{"compound": "Si0.5Ge0.5(100)-(2×1), with one Cl on each dimer atom", "system": "reaction Si2H6 → SiH2(SiH3)* + H* (opening one of the surface's Si-Ge bonds), 1.22 nm² cell", "method": "r²SCAN+rVV10", "remark": "one random arrangement of the alloy", "Si-Ge distance at the transition state (a bond that the reaction forms) [Å]": 2.92, "H-Si distance at the transition state (a bond that the reaction forms) [Å]": 1.58, "Si-H distance at the transition state (a bond that the reaction breaks) [Å]": 1.64, "Ge-Si distance at the transition state (a bond that the reaction breaks) [Å]": 3.28, "lower bound on the transition state's imaginary frequency [cm-1]": 170}